Calculated properties

* gas-phase reaction Zr(N(CH3)2)4 + SiH3OH → Zr(N(CH3)2)3(OSiH3) + HN(CH3)2, second reactant: a molecular model of a lone silanol, in its smallest model; surface modeled: silica: collision theory for hard spheres 5 Å across (remark: not checked against measurements; no saddle was found, and the real rate may be far lower; one step's saddle wasn't found in DFT) common logarithm of an upper bound on the second-order rate coefficient in cm³ molecule⁻¹ s⁻¹ at 100 °C in the infinite-pressure limit -9.5, common logarithm of an upper bound on the second-order rate coefficient in cm³ molecule⁻¹ s⁻¹ at 200 °C in the infinite-pressure limit -9.4, common logarithm of an upper bound on the second-order rate coefficient in cm³ molecule⁻¹ s⁻¹ at 300 °C in the infinite-pressure limit -9.4, common logarithm of an upper bound on the second-order rate coefficient in cm³ molecule⁻¹ s⁻¹ at 400 °C in the infinite-pressure limit -9.3